DFT results

Q: What does harmonic transition-state theory on rev-vdW-DF2 give for AlH2F(ads) → AlH2(ads) + F(ads) on RhAl(110) with mixed Al/Rh termination (remark: this method missed its lab check on barriers; the saddle has no imaginary mode on a rigid slab)?
A: The 200 °C forward rate constant, log10(k/s⁻¹) is -2.8, the 300 °C forward rate constant, log10(k/s⁻¹) is -0.3, the 400 °C forward rate constant, log10(k/s⁻¹) is 1.5, the log10(k_rev/s⁻¹) at 300 °C, per site at unit coverages is 10.2 and the common logarithm of the reaction probability per molecule striking the surface from the gas at 300 °C is 0.0.

Q: What does harmonic transition-state theory on optB88-vdW//rev-vdW-DF2 give for the decomposition of surface-bound CH3CH2I to surface-bound C2H5 and iodine adatom on Mo(110) (remark: the same calculation in rev-vdW-DF2 missed its lab check on barriers)?
A: The 200 °C forward rate constant, log10(k/s⁻¹) is 10.7, the 300 °C forward rate constant, log10(k/s⁻¹) is 11.1, the 400 °C forward rate constant, log10(k/s⁻¹) is 11.4, the log10(k_rev/s⁻¹) at 300 °C, per site at unit coverages is -5.4 and the common logarithm of the reaction probability per molecule striking the surface from the gas at 300 °C is 0.0.

Task: estimate the harmonic transition-state theory on optB88-vdW//rev-vdW-DF2 result for the reaction CH2* → CH* + H* on Ni(111) (remark: the same calculation in rev-vdW-DF2 missed its lab check on barriers).
Answer: 200 °C forward rate constant, log10(k/s⁻¹) 10.5, 300 °C forward rate constant, log10(k/s⁻¹) 10.9, 400 °C forward rate constant, log10(k/s⁻¹) 11.3 and log10(k_rev/s⁻¹) at 300 °C, per site at unit coverages 7.6

Task: estimate the harmonic transition-state theory on rev-vdW-DF2 result for Ta(HCl)(NH)Cl4* → Ta(NH)Cl4* + HCl* on TaN(10-11) (ε phase, N-term.) (remark: this method missed its lab check on barriers; a lower path, on which other bonds change too, may exist; a reactant or product has no intact minimum; further bonds break past the saddle).
Answer: 200 °C forward rate constant, log10(k/s⁻¹) 6.3, 300 °C forward rate constant, log10(k/s⁻¹) 7.4 and 400 °C forward rate constant, log10(k/s⁻¹) 8.2

Task: estimate the harmonic transition-state theory on r2SCAN+rVV10//rev-vdW-DF2 result for the reaction Ru(CH2CHCHCH2)(PhEt)* + O* → Ru(cyclo[C(CHCH3)CHCHCHCHCH])(CH2CHCHCH2)* + OH* on Ru(10-11) (PhEt: ethylbenzene) (remark: the same calculation in rev-vdW-DF2 missed its lab check on barriers; the barrier may be far too high, as the path may not begin at the reactant's lowest pose).
Answer: log10 of the forward rate constant in s⁻¹ at 200 °C, per site at unit coverages -2.7, log10 of the forward rate constant in s⁻¹ at 300 °C, per site at unit coverages 0.0 and log10 of the forward rate constant in s⁻¹ at 400 °C, per site at unit coverages 1.9

Q: What does harmonic transition-state theory on rev-vdW-DF2 give for the reaction MoF* + H* → Mo* + HF* on Mo/N-terminated β-Mo2N(001) (remark: this method missed its lab check on barriers; the saddle is only one stage's, and another may be higher; DFT didn't follow the whole path)?
A: The log10 of the forward rate constant in s⁻¹ at 200 °C, per site at unit coverages is -12.6, the log10 of the forward rate constant in s⁻¹ at 300 °C, per site at unit coverages is -8.0, the log10 of the forward rate constant in s⁻¹ at 400 °C, per site at unit coverages is -4.8 and the log10(k_rev/s⁻¹) at 300 °C, per site at unit coverages is 11.0.

Task: estimate the harmonic transition-state theory on rev-vdW-DF2 result for SiF2I2* → SiF2I* + I* on the Si-terminated tetragonal MoSi2(112) surface (remark: this method missed its lab check on barriers).
Answer: 200 °C forward rate constant, log10(k/s⁻¹) 10.2, 300 °C forward rate constant, log10(k/s⁻¹) 10.6, 400 °C forward rate constant, log10(k/s⁻¹) 10.9, log10(k_rev/s⁻¹) at 300 °C, per site at unit coverages -2.3 and common logarithm of the reaction probability per molecule striking the surface from the gas at 300 °C -2.0

Task: estimate the harmonic transition-state theory on optB88-vdW//rev-vdW-DF2 result for the decomposition of surface-bound CH3CH2C(O)CHCCHCH to surface-bound CH3CH2C(O)CHCCHC and hydrogen adatom on Ir(211) (remark: the same calculation in rev-vdW-DF2 missed its lab check on barriers).
Answer: 200 °C forward rate constant, log10(k/s⁻¹) 4.7, 300 °C forward rate constant, log10(k/s⁻¹) 6.3, 400 °C forward rate constant, log10(k/s⁻¹) 7.3 and log10(k_rev/s⁻¹) at 300 °C, per site at unit coverages 4.1

Q: What does harmonic transition-state theory on RPBE//rev-vdW-DF2 give for the reaction Al(CH3)3* + ScBr3* → Al(CH3)3Br* + ScBr2* on Al/Sc-terminated Al3Sc(111) (remark: the saddle is only one stage's, and another may be higher; DFT didn't follow the whole path)?
A: The log10 of the forward rate constant in s⁻¹ at 200 °C, per site at unit coverages is 4.3, the log10 of the forward rate constant in s⁻¹ at 300 °C, per site at unit coverages is 6.1 and the log10 of the forward rate constant in s⁻¹ at 400 °C, per site at unit coverages is 7.3.

Q: What does harmonic transition-state theory on optB88-vdW//rev-vdW-DF2 give for the reaction CH2NH* → CHNH* + H* on Si-terminated C54-TiSi2(111) (remark: the same calculation in rev-vdW-DF2 missed its lab check on barriers)?
A: The 200 °C forward rate constant, log10(k/s⁻¹) is 5.4, the 300 °C forward rate constant, log10(k/s⁻¹) is 6.7, the 400 °C forward rate constant, log10(k/s⁻¹) is 7.7, the log10(k_rev/s⁻¹) at 300 °C, per site at unit coverages is 6.8 and the common logarithm of the reaction probability per molecule striking the surface from the gas at 300 °C is 0.0.

Task: estimate the harmonic transition-state theory on r2SCAN+rVV10//rev-vdW-DF2 result for the elementary step CH3CH(O)CH2NCH* → CH3CH(O)CH2NC* + H* on the Ni-terminated (100) surface of δ-Ni2Si (axes b < a < c) (remark: the same calculation in rev-vdW-DF2 missed its lab check on barriers).
Answer: 200 °C forward rate constant, log10(k/s⁻¹) 5.5, 300 °C forward rate constant, log10(k/s⁻¹) 6.9, 400 °C forward rate constant, log10(k/s⁻¹) 8.0 and log10(k_rev/s⁻¹) at 300 °C, per site at unit coverages 7.1

Q: What does harmonic transition-state theory on rev-vdW-DF2 give for the reaction TiCpCl2* → TiCl2* + (Cp)* on N/Ti-terminated TiN(100) (remark: this method missed its lab check on barriers; DFT didn't follow the whole path)?
A: The 200 °C forward rate constant, log10(k/s⁻¹) is 1.0, the 300 °C forward rate constant, log10(k/s⁻¹) is 3.3, the 400 °C forward rate constant, log10(k/s⁻¹) is 4.8 and the log10(k_rev/s⁻¹) at 300 °C, per site at unit coverages is 11.0.

Task: estimate the harmonic transition-state theory on r2SCAN+rVV10//rev-vdW-DF2 result for the dissociation of adsorbed Al(CH3CH(CH2)CH3)3F into adsorbed Al(CH3CH(CH2)CH3)3 and F on Al-terminated Al3Ta(110) (remark: the same calculation in rev-vdW-DF2 missed its lab check on barriers).
Answer: 200 °C forward rate constant, log10(k/s⁻¹) 1.3, 300 °C forward rate constant, log10(k/s⁻¹) 3.4, 400 °C forward rate constant, log10(k/s⁻¹) 5.0 and log10(k_rev/s⁻¹) at 300 °C, per site at unit coverages 8.8

Task: estimate the harmonic transition-state theory on RPBE//rev-vdW-DF2 result for Pt(CH3)2(CO)* decomposition to Pt(CH3)2* + CO* on an Si-terminated PtSi(011) slab with axes labelled so that b < a < c.
Answer: 200 °C forward rate constant, log10(k/s⁻¹) 9.1, 300 °C forward rate constant, log10(k/s⁻¹) 9.7 and 400 °C forward rate constant, log10(k/s⁻¹) 10.2

Q: What does harmonic transition-state theory on RPBE//rev-vdW-DF2 give for the reaction CH2OH* → CH2* + OH* on Sc/Si-terminated ScSi(010) (axes c < a < b)?
A: The 200 °C forward rate constant, log10(k/s⁻¹) is 7.5, the 300 °C forward rate constant, log10(k/s⁻¹) is 8.6 and the 400 °C forward rate constant, log10(k/s⁻¹) is 9.4.

Q: What does harmonic transition-state theory on RPBE//rev-vdW-DF2 give for the surface step CH3O(ads) → CH3(ads) + O(ads) on CsCl-structured RuSi(110) with mixed Ru/Si termination (remark: the program warned about an electronic state)?
A: The 200 °C forward rate constant, log10(k/s⁻¹) is -5.1, the 300 °C forward rate constant, log10(k/s⁻¹) is -1.9, the 400 °C forward rate constant, log10(k/s⁻¹) is 0.4 and the log10(k_rev/s⁻¹) at 300 °C, per site at unit coverages is -1.0.

Task: estimate the harmonic transition-state theory on RPBE//rev-vdW-DF2 result for dissociation of adsorbed CH3NCH2 into adsorbed CH3NCH and an adsorbed H atom on Al-terminated γ-TiAl(110).
Answer: 200 °C forward rate constant, log10(k/s⁻¹) 10.2, 300 °C forward rate constant, log10(k/s⁻¹) 10.7, 400 °C forward rate constant, log10(k/s⁻¹) 11.2, log10(k_rev/s⁻¹) at 300 °C, per site at unit coverages 6.6 and common logarithm of the reaction probability per molecule striking the surface from the gas at 300 °C -3.9

Task: estimate the harmonic transition-state theory on optB88-vdW//rev-vdW-DF2 result for the elementary step CH3OH* + * → CH2OH* + H* on Mo3Si(110) with Si termination (remark: the same calculation in rev-vdW-DF2 missed its lab check on barriers; the barrier may be too low, as DFT didn't follow the whole path).
Answer: 200 °C forward rate constant, log10(k/s⁻¹) -0.6, 300 °C forward rate constant, log10(k/s⁻¹) 1.7, 400 °C forward rate constant, log10(k/s⁻¹) 3.4, log10(k_rev/s⁻¹) at 300 °C, per site at unit coverages 5.5 and common logarithm of the reaction probability per molecule striking the surface from the gas at 300 °C -8.4

Task: estimate the harmonic transition-state theory on r2SCAN+rVV10//rev-vdW-DF2 result for the elementary step Ru(CH3NC(CH3)NCH2)_ad → Ru_ad + CH3NC(CH3)NCH2_ad on aluminum-terminated RuAl(100) (remark: the same calculation in rev-vdW-DF2 missed its lab check on barriers).
Answer: 200 °C forward rate constant, log10(k/s⁻¹) -3.6, 300 °C forward rate constant, log10(k/s⁻¹) -0.6, 400 °C forward rate constant, log10(k/s⁻¹) 1.5 and log10(k_rev/s⁻¹) at 300 °C, per site at unit coverages 2.2

Q: What does harmonic transition-state theory on r2SCAN+rVV10//rev-vdW-DF2 give for cleavage of hydrogen from surface-bound PH2, with PH and H both staying adsorbed, on θ-CuAl2(001) terminated by aluminum (remark: the same calculation in rev-vdW-DF2 missed its lab check on barriers)?
A: The 200 °C forward rate constant, log10(k/s⁻¹) is 9.0, the 300 °C forward rate constant, log10(k/s⁻¹) is 9.7, the 400 °C forward rate constant, log10(k/s⁻¹) is 10.2 and the log10(k_rev/s⁻¹) at 300 °C, per site at unit coverages is 5.0.

Task: estimate the harmonic transition-state theory on optB88-vdW//rev-vdW-DF2 result for the reaction cyclo[C(CH2CH3)(SiI)CHCHCHCH]* → (EtCp)* + SiI* on Ni/Si-terminated NiSi(111) (remark: the same calculation in rev-vdW-DF2 missed its lab check on barriers).
Answer: 200 °C forward rate constant, log10(k/s⁻¹) 7.5, 300 °C forward rate constant, log10(k/s⁻¹) 8.7, 400 °C forward rate constant, log10(k/s⁻¹) 9.5 and log10(k_rev/s⁻¹) at 300 °C, per site at unit coverages -0.6

Task: estimate the harmonic transition-state theory on r2SCAN+rVV10//rev-vdW-DF2 result for the decomposition of adsorbed SiCl2N(C(CH3)(NCH3))(CH3) to adsorbed N,N'-dimethylacetamidinate and adsorbed SiCl2 over Si-terminated NiSi2(111) (Me-amd: N,N'-dimethylacetamidinate) (remark: the same calculation in rev-vdW-DF2 missed its lab check on barriers).
Answer: 200 °C forward rate constant, log10(k/s⁻¹) 3.5, 300 °C forward rate constant, log10(k/s⁻¹) 5.2, 400 °C forward rate constant, log10(k/s⁻¹) 6.4 and log10(k_rev/s⁻¹) at 300 °C, per site at unit coverages 6.4

Task: estimate the harmonic transition-state theory on rev-vdW-DF2 result for B–H bond cleavage in adsorbed BH on W(110), leaving B* and H* (remark: this method missed its lab check on barriers).
Answer: 200 °C forward rate constant, log10(k/s⁻¹) 7.6, 300 °C forward rate constant, log10(k/s⁻¹) 8.5, 400 °C forward rate constant, log10(k/s⁻¹) 9.1 and log10(k_rev/s⁻¹) at 300 °C, per site at unit coverages 8.7

Task: estimate the harmonic transition-state theory on rev-vdW-DF2 result for CC(C)NH2* → CCNH2* + C* on Co(0001) (remark: this method missed its lab check on barriers).
Answer: 200 °C forward rate constant, log10(k/s⁻¹) 1.9, 300 °C forward rate constant, log10(k/s⁻¹) 3.9, 400 °C forward rate constant, log10(k/s⁻¹) 5.4 and log10(k_rev/s⁻¹) at 300 °C, per site at unit coverages 5.7